Computed values

Formula, Space group, Theory, Mean linear thermal expansion (100 K) [ppm/K], Mean linear thermal expansion (200 K) [ppm/K], Mean linear thermal expansion (300 K) [ppm/K], Mean linear thermal expansion (400 K) [ppm/K], Mean linear thermal expansion (500 K) [ppm/K], Mean linear thermal expansion (700 K) [ppm/K]
ordered Sn₀.₈₇₅Ge₀.₁₂₅O₂, "Immm, orthorhombic", r²SCAN, 0.9, 2.6, 3.9, 4.7, 5.1, 5.6
antiperovskite Ti₃InC, -, r²SCAN, 3.5, 6.0, 7.1, 7.7, 8.0, 8.4